(110) Ag2ScGaSe4 surface in I-4, top layer AgGaSe2, then Se, from the bulk band edges by r2SCAN+rVV10 -> conduction band minimum below the vacuum level 4.40 eV
(10-3) Ca13Rh2 surface in P-1, top layer Ca13Rh2, then Ca13Rh2 by r2SCAN meta-GGA -> directionally averaged tensile surface stress 0.3 N/m
Cu2HfSe3 in C2/m, missing copper atom (VCu), Wyckoff 4i, x = 0.29, y = 0, z = 0.56, growth conditions giving the defect its lowest formation energy by r2SCAN with HSE06 band edges -> defect formation energy ΔHD,q (q = 0, EF = EV) 0.58 eV, defect formation energy ΔHD,q (q = -1, EF = EV) 0.62 eV
C15 GdIr2 by r2SCAN meta-GGA -> nearest-neighbour Ir–Ir distance 2.67 Å, distance between the nearest gadolinium and iridium atoms 3.14 Å